crystal & symmetry & system & functional & remark & result \\
\hline
cubic Y$_{2}$O$_{3}$ & - & O self-interstitial complexed with a Si-on-Y substitution ($\mathrm{O_{i}}$–$\mathrm{Si_{Y}}$), charge -1, on the Y site with 6 O at 2.25 to 2.33 Å, atom: O with 1 Si at 1.63 Å and 3 Y at 2.28 to 2.30 Å, part of the defect & DFT (r2SCAN) & - & ground-state q$_{Bader}$(O) -1.55 e; change in O Bader charge relative to the perfect crystal -0.08 e \\
monoclinic HfO$_{2}$(-111) hydroxylated to 2.3 bridged and 2.3 terminal OH groups/nm² & - & surface O atom (bonded to 3 Hf, and to Hf of the adsorbate; 1.4 Å below the adsorbate-free surface's top heavy atom) beside the adsorbed product of the step O-H* + O-Hf(C5H5)(NMe2)2* → (O)2Hf(C5H5)(NMe2)* + HNMe2 (earlier: HfCp(NMe2)3 binds at O-H and loses NMe2 as HNMe2), areal coverage of 0.76 per square nanometer & r²SCAN on r²SCAN+rVV10 geometries & the product may have lower forms & ground-state partial charge on O from Bader analysis -1.37 e; Bader charge on O in the core-hole state, including the charge of the hole -0.83 e \\
tetragonal HfSiO$_{4}$ & I4$_{1}$/amd & H interstitial complexed with the H interstitial ($\mathrm{H_{i}}$–$\mathrm{H_{i}}$), charge -2, atom: O with 1 Si at 1.73 Å and 2 Hf at 2.08 to 2.10 Å, 2.1 Å from the defect & DFT (r2SCAN) & - & ground-state q$_{Bader}$(O) -1.40 e; change in O Bader charge relative to the perfect crystal 0.08 e \\
silanol-terminated SiO$_{2}$ (α-cristobalite, (101) face) with 4.9 single ≡Si–OH sites per nm² & - & O atom (in a molecule with no bond to the surface; bonded to H and C; accepting an H bond from O, donating an H bond to O) of intact adsorbed 2,2,6,6-tetramethyl-3,5-heptanedione (enol), areal coverage of 0.61 per square nanometer & r²SCAN on r²SCAN+rVV10 geometries & - & ground-state partial charge on O from Bader analysis -1.24 e; Bader charge on O in the core-hole state, including the charge of the hole -0.74 e; adsorbate's uptake of Bader electrons in response to core ionisation (overstates the charge transfer) 0.07 \\
cubic In$_{2}$O$_{3}$ & - & O self-interstitial complexed with a Ga-on-In substitution ($\mathrm{O_{i}}$–$\mathrm{Ga_{In}}$), charge 0, on the In site with 6 O at 2.13 to 2.23 Å, atom: O with 1 O at 1.49 Å, 1 Ga at 1.91 Å and 1 In at 2.27 Å, part of the defect & DFT (r2SCAN) & - & ground-state q$_{Bader}$(O) -0.69 e; change in O Bader charge relative to the perfect crystal 0.60 e \\
InGaZnO4 & P2/m & Li on Zn's site next to interstitial H, Ga and Zn ordered in rows, charge 0, atom: O with 1 H at 1.00 Å, 1 Ga at 1.91 Å, 1 Zn at 2.03 Å and 1 Li at 2.08 Å, 1.0 Å from the defect & DFT (r2SCAN) & - & ground-state q$_{Bader}$(O) -1.35 e; change in O Bader charge relative to the perfect crystal -0.05 e \\
ZnO & - & Ag-on-Zn substitution (AgZn), net charge -1 e & DFT (r2SCAN) & - & O Bader charge averaged over 4 atoms located 2.3 Å from the center of the defect -1.24 e; Zn Bader charge averaged over 4 atoms located 3.2 Å from the center of the defect 1.27 e; Zn Bader charge averaged over 8 atoms located 3.3 Å from the center of the defect 1.27 e \\
one oxygen atom introduced into the amorphous Ta$_{4}$N$_{5}$ structure & - & most stable site in one supercell, with Ta atoms at 1.97, 2.15 and 2.20 Å & DFT (r2SCAN) & a most stable site has a host atom moved to another place, and a lower one may have been missed; a learned potential made the glass & net Bader charge of the oxygen atom -1.24 e; approximate partial atomic volume of oxygen 6.7 Å³; maximum host-atom displacement d$_{max}$ (found for nitrogen) 2.14 Å \\
hydroxylated MgO(111), with 13.1 bridging OH per nm² & - & surface O atom (bonded to H and 3 Mg; level with the surface's top heavy atom; one of 12 alike) & r²SCAN on r²SCAN+rVV10 geometries & - & ground-state partial charge on O from Bader analysis -1.45 e; Bader charge on O in the core-hole state, including the charge of the hole -0.86 e \\
Si(100)-(2×1), with one OH and one H on each dimer, and every OH on the same side of the row & - & surface O atom (bonded to H and Si, and to Al of the adsorbate; donating an H bond to O; level with the adsorbate-free surface's top heavy atom) beside intact adsorbed AlEt3, coverage 0.85 per nm² & r²SCAN on r²SCAN+rVV10 geometries & - & ground-state partial charge on O from Bader analysis -1.56 e; Bader charge on O in the core-hole state, including the charge of the hole -0.96 e \\
am-Al$_{2}$O$_{3}$ with a surface OH concentration of 7.2 per nm² & - & O atom (in a molecule with no bond to the surface; bonded to H and C; donating an H bond to O) of intact adsorbed CF3COOH, areal coverage of 0.90 per square nanometer & r²SCAN on r²SCAN+rVV10 geometries & one small patch, and a learned potential made the glass; the surface is metastable, as it has a lower form; at best metastable, as a reacted form is lower & ground-state partial charge on O from Bader analysis -1.22 e; Bader charge on O in the core-hole state, including the charge of the hole -0.69 e; adsorbate's uptake of Bader electrons in response to core ionisation (overstates the charge transfer) 0.15 \\
monoclinic HfZrO$_{4}$ & Pc & O vacancy complexed with an Al-on-Zr substitution (VO–AlZr), polar orthorhombic phase, Hf and Zr in alternate (001) planes, charge +1, on the O site with 2 Zr at 2.04 to 2.16 Å and 1 Hf at 2.13 Å, atom: O with 1 Al at 1.90 Å, 1 Zr at 2.10 Å and 1 Hf at 2.19 Å, 1.9 Å from the defect & DFT (r2SCAN) & - & ground-state q$_{Bader}$(O) -1.44 e; change in O Bader charge relative to the perfect crystal -0.12 e \\
AlN & - & O-on-N substitution complexed with an O-on-N substitution (ON–ON), charge -2, atom: O with 3 Al at 1.72 to 1.84 Å, part of the defect & DFT (r2SCAN) & leaves out electrons in basins with no nucleus & ground-state q$_{Bader}$(O) -1.70 e \\
bare TiN(100) & - & O atom (bonded to C, and to Ti of the surface; one of 2 alike) of intact adsorbed CO2, coverage 0.86 per nm² & r²SCAN on r²SCAN+rVV10 geometries & - & ground-state partial charge on O from Bader analysis -1.23 e; Bader charge on O in the core-hole state, including the charge of the hole -0.75 e; adsorbate's uptake of Bader electrons in response to core ionisation (overstates the charge transfer) 0.70 \\
β-Ga2O3 & C2/m & Al on Ga's site next to interstitial O, charge 0, on the Ga site with 6 O at 1.94 to 2.07 Å and the O site with 3 Ga at 1.84 to 1.94 Å, atom: O with 1 O at 1.46 Å and 1 Ga at 1.92 Å, part of the defect & DFT (r2SCAN) & - & ground-state q$_{Bader}$(O) -0.68 e \\
cubic CoSi & P2$_{1}$3 & interstitial O diffusion, O surrounded by 2 Si and 1 Co at the rate-determining saddle point for three-dimensional diffusion & DFT (r2SCAN) & - & O Bader charge -1.56 e; Bader atomic volume of oxygen 8.4 Å³ \\
hydroxylated m-ZrO$_{2}$(-111) slab with 4.5 bridge-bonded OH per nm² of surface & - & O atom (in HO2; bonded to O, and to 2 Zr of the surface; accepting an H bond from O) of reacted H2O2 (split into HO2 (on Zr) and H (on O)), areal coverage of 0.75 per square nanometer & r²SCAN on r²SCAN+rVV10 geometries & other products may be lower; less sure, as electrons probably drifted into a level that the hole pulls down & Bader charge on O in the core-hole state, including the charge of the hole -0.37 e; adsorbate's uptake of Bader electrons in response to core ionisation (overstates the charge transfer) 0.40 \\
clean W(110) & - & O atom (in CO; bonded to C, and to 2 W of the surface) of reacted W(CO)6 (split into C5O5W (on W) and CO (on W)), areal coverage of 0.88 per square nanometer & r²SCAN on r²SCAN+rVV10 geometries & other products may be lower & ground-state partial charge on O from Bader analysis -1.18 e; Bader charge on O in the core-hole state, including the charge of the hole -0.78 e; adsorbate's uptake of Bader electrons in response to core ionisation (overstates the charge transfer) 0.89 \\
clean (110)-oriented RuAl surface & - & O atom (in Cl3MoO; bonded to Mo, and to Al of the surface) of reacted MoOCl4 (split into Cl3MoO (on Al and Ru) and Cl (on Al and Ru)), areal coverage of 1.00 per square nanometer & r²SCAN on r²SCAN+rVV10 geometries & other products may be lower & ground-state partial charge on O from Bader analysis -1.12 e; Bader charge on O in the core-hole state, including the charge of the hole -0.77 e; adsorbate's uptake of Bader electrons in response to core ionisation (overstates the charge transfer) 0.82 \\
H-terminated Si$_{0.5}$Ge$_{0.5}$(100)-(2×1) (one H per dimer atom) & - & O atom (in C2H2F3O2; bonded to H and C) of reacted CF3COOH (turned into C2H2F3O2 (with H from the slab, on Si)), areal coverage of 0.82 per square nanometer & r²SCAN on r²SCAN+rVV10 geometries & one random arrangement of the alloy; other products may be lower & ground-state partial charge on O from Bader analysis -1.19 e; Bader charge on O in the core-hole state, including the charge of the hole -0.85 e; adsorbate's uptake of Bader electrons in response to core ionisation (overstates the charge transfer) 0.14 \\
gaseous nitrosyl fluoride (FNO) & - & O atom (bonded to N), isolated-molecule calculation & r²SCAN on r²SCAN+rVV10 geometries & - & ground-state partial charge on O from Bader analysis -0.53 e; Bader charge on O in the core-hole state, including the charge of the hole -0.31 e \\
bare CoSi$_{2}$(111) slab whose topmost trilayer is Si–Co–Si & - & O atom (bonded to C) of intact adsorbed CO, areal coverage of 0.91 per square nanometer & r²SCAN on r²SCAN+rVV10 geometries & - & ground-state partial charge on O from Bader analysis -1.12 e; Bader charge on O in the core-hole state, including the charge of the hole -0.71 e; adsorbate's uptake of Bader electrons in response to core ionisation (overstates the charge transfer) 0.91 \\
monoclinic ZrO2(010) between TiN(001) electrodes & - & O atom (bonded to 4 Zr at 2.12 to 2.55 Å; 4.2 Å into the monoclinic ZrO2(010) from the electrode's outer plane) in a stack & DFT (r2SCAN) & one small model of the interface; the stack has a lower, rebuilt form; the stack's own moments are left out & Bader partial charge q of oxygen (ground state) -1.38 e \\
TiN(001)/amorphous Al$_{2}$O$_{3}$/TiN(001) with an excess of 5.2 O atoms nm⁻² & - & O atom (bonded to 3 Al at 1.89 to 2.05 Å and 1 Ti at 2.21 Å; 2.3 Å from the defect's centre; 2.1 Å into the amorphous Al2O3 from the electrode's outer plane) at an O vacancy (3.9 Å into the amorphous Al2O3 from the electrode's outer plane) in a stack & DFT (r2SCAN) & one small model of the interface; the stack has a lower, rebuilt form & Bader partial charge q of oxygen (ground state) -1.64 e; on-site electron population difference, core-hole state minus ground state, in bands within ~1 eV of E$_{F}$ 0.00 \\